With r2SCAN+rVV10 on rescaled r2SCAN geometries, we obtain for F at an interstitial site in tungsten (W) [Im-3m] (P_HF = P_H2 = 1 bar, solid solution only, compounds not considered) (remark: not checked against measurements) a log₁₀ solubility of F (F/host atomic ratio) at 100 °C of -80.3, a log₁₀ solubility of F (F/host atomic ratio) at 400 °C of -46.4 and a log₁₀ solubility of F (F/host atomic ratio) at 800 °C of -30.7.